First-principles data

According to r²SCAN+rVV10, Cmcm Gd3NbO7(111) on P-3m1 Cs2PtC2(10-10) has a work of separation of 0.829 J/m², a shortest distance across of 2.65 Å and an interface dipole of 1.58 eV. At the r²SCAN+rVV10 level, I4/m XeIF7(112) on a Pm-3m BaSnO3(110) substrate shows a work of separation of 1.35 J/m², a shortest distance across of 1.92 Å and an interface dipole of 0.695 eV. According to r²SCAN+rVV10, I-42d CuAlSe2(110) on a F-43m AlAs(110) substrate has a work of separation of 1.51 J/m², a shortest distance across of 2.34 Å and an interface dipole of 0.0949 eV. At the r²SCAN+rVV10 level, R-3m Ba2PCl(0001) on P63/mmc BaAgSb(0001), fit 3 shows a work of separation of 0.463 J/m², a shortest distance across of 3.09 Å and an interface dipole of 1.19 eV. According to r²SCAN+rVV10, R-3m AgScO2(0001) on a P63/mmc BN(0001) substrate has a work of separation of 0.593 J/m², a shortest distance across of 2.45 Å and an interface dipole of 0.624 eV. At the r²SCAN+rVV10 level, Fm-3m YP(100) on a P212121 Ag2GeO3(001) substrate (remark: this method failed a lab check: work of separation) shows a work of separation of 1.97 J/m². At the r²SCAN+rVV10 level, Cmcm ScGe(010) on Pm-3m SrTiO3(100) (remark: this method failed a lab check: work of separation) shows a work of separation of 2.53 J/m². According to r²SCAN+rVV10, the interface between In(101) and ZrO2(−111) (baddeleyite type) (remark: this method failed a lab check: a work of adhesion's change between two substrates) has a work of separation of 0.570 J/m², a work of adhesion (at most twice the metal's surface energy) of 0.572 J/m² and a contact angle of 83.8 degrees. At the r²SCAN+rVV10 level, P63/m Ba4Ta2O9(10-10) on a Pnma LaInO3(001) substrate shows a work of separation of 0.769 J/m², a shortest distance across of 2.33 Å and an interface dipole of -1.01 eV. According to r²SCAN+rVV10, Immm K2PtS2(001) on a R-3m BaSiF6(10-10) substrate has a work of separation of 0.452 J/m², a shortest distance across of 2.50 Å and an interface dipole of -1.90 eV. At the r²SCAN+rVV10 level, I-42m Ag2BaGeS4(110) on a Pnma BaCu2Se2(001) substrate shows a work of separation of 1.27 J/m², a shortest distance across of 2.21 Å and an interface dipole of -0.781 eV. According to r²SCAN+rVV10, Fd-3m LaRh2(111) on a P63/mmc MoS2(0001) substrate (remark: this method failed a lab check: work of separation) has a work of separation of 1.74 J/m². According to r²SCAN+rVV10, Fm-3m Al(110) on a C2/c LuNbO4(010) substrate (remark: this method failed a lab check: work of separation) has a work of separation of 0.740 J/m². At the r²SCAN+rVV10 level, I4/mmm RbAgO(110) on a Fm-3m CaF2(110) substrate shows a work of separation of 0.769 J/m², a shortest distance across of 2.34 Å and an interface dipole of -1.03 eV. According to r²SCAN+rVV10, I-42d CdSnAs2(110) on a P-4m2 InGaAs2(100) [zincblende (110)] substrate has a work of separation of 1.42 J/m², a shortest distance across of 2.43 Å and an interface dipole of -0.143 eV. According to r²SCAN+rVV10, Ibam SiSe2(010) on a F-43m InP(110) substrate, lattice match 2 has a work of separation of 0.179 J/m², a shortest distance across of 3.37 Å and an interface dipole of -0.247 eV.